Calculated properties

1. amorphous InGaZnO₄ cooled from the melt at 270 K/ps, 11 O atoms (those within 4 Å of the defect) at interstitial H (charge -1; as H on metal; nearest metals Zn at 1.7 Å, In at 1.8 Å, Ga at 3.0 Å, Zn at 3.0 Å and Ga at 3.5 Å): DFT-r2SCAN (remark: not checked against measurements; a learned potential made the glass; usually not the lowest form at this charge; without the cell's charged background, about 0.2 eV higher per unit of positive charge) mean O 1s ΔBE (initial state, same atoms, defective minus defect-free) -0.16 eV